First-principles data

| Compound | Symmetry | Case | Functional | Remark | Result |
|---|---|---|---|---|---|
| GaMoB | Cmcm | - | r²SCAN | - | unsigned quadrupole coupling constant (QCC) of Ga 16.5 MHz; highest Ga NQR frequency 8.55 MHz; electric field gradient (EFG) V_zz at boron nuclei 0.46 ×10²¹ V/m²; asymmetry parameter of the electric field gradient at B 0.41; unsigned quadrupole coupling constant (QCC) of B 0.454 MHz; highest B NQR frequency 0.233 MHz |
| AuCu4Dy | F-43m | - | r²SCAN | metallic, and in good metals electrons carry most of the heat | ratio of bulk modulus to shear modulus 2.99; longitudinal wave speed c_L 4.08 km s⁻¹; transverse acoustic velocity 1.96 km s⁻¹; mean sound speed 2.21 km s⁻¹; Debye temp. 269 K; κ_min 0.75 W/mK |
| Ga2NaCsI8 | R-3 | - | r²SCAN+rVV10 | - | mean Cs Bader volume 41.9 Å³; mean Na Bader volume 10.3 Å³; mean Ga Bader volume 15.3 Å³; mean I Bader volume 50.7 Å³ |
| IrAsO4 | I4_1md | recoil-free γ-ray resonance absorption by iridium-193 | r²SCAN | - | Ir IS vs. Ir metal -1.79 mm/s |
| CaHfTiIr2 | I-4m2 | - | r²SCAN | - | resistivity–mean free path product along the worst axis 19.5 ×10⁻¹⁶ Ω m² |
| C16H16O6 | P-1 | - | HSE06 | - | computed lowest direct bandgap 3.97 eV; computed band gap with SOC 3.81 eV |
| GeTe | Pmmn | - | r²SCAN+rVV10 | - | centre of gravity of the occupied Te 5p states with respect to the top of the valence band -3.29 eV |
| La2PtAuAl6 | P4mm | - | r²SCAN | - | absorption cross section per particle volume (C_abs/V) for a small sphere immersed in water, 400 to 700 nm 15 μm²/μm³; absorption cross section per particle volume (C_abs/V) for a small sphere immersed in water, 700 to 1350 nm 4.8 μm²/μm³ |